DFT results

HSE06 gives lanthanum hopping between interstitial positions in zincblende gallium(III) phosphide (3+ charge state) a migration barrier (in all three dimensions) of 0.68 eV.
r²SCAN gives argon hopping between interstitial positions in diamond-cubic carbon (neutral charge state) (remark: only the highest hops were relaxed with spin polarisation; At the saddle of hop 1 the triplet is lower still, by 0.04 eV, so the defect may change its spin there) a migration barrier (at least along [0 1 0]) of 2.44 eV.
HSE06 gives vacancy-mediated fluorine diffusion on the nitrogen sublattice in orthorhombic disilicon dinitride oxide (3+ charge state) (remark: In r2SCAN the search met a form with two or more host atoms on other elements' sites, 2.5 eV under the path's top; Of the many placings with an O atom on a site of N, only 15 close ones were among the starts; A path along [0 1 0] comes close, and with spin polarisation could be as low, so travel needn't be confined to one direction) a migration barrier (along [0 0 1]) of 5.25 eV and a top of the highest hop in which the guest moves of 5.25 eV.
r²SCAN predicts that vacancy-mediated nitrogen diffusion on the silicon sublattice in 3C-silicon carbide (1- charge state, unpaired electrons: 2) has a migration barrier (in all three dimensions) of 6.10 eV and a top of the highest hop in which the guest moves of 6.10 eV.
r²SCAN predicts that lanthanum hopping between interstitial positions in rocksalt magnesia (3+ charge state) (remark: The forms with the most distant displaced atom had only the larger supercell's lighter search, so a lower path is likelier than usual; Form A was met only in that search, so a lower form is likelier than usual too; In r2SCAN a form with the displaced Mg atom 7.5 Å from the guest lies within 0.3 eV of form A, so the defect may break up before it travels) has a migration barrier (in all three dimensions) of 3.81 eV.
r²SCAN predicts that Cl migration by the interstitial mechanism in Si (Fd-3m) (diamond-cubic, charge +1) (remark: only the highest hops were relaxed with spin polarisation) has a migration barrier (at least along [0 1 0]) of 1.87 eV.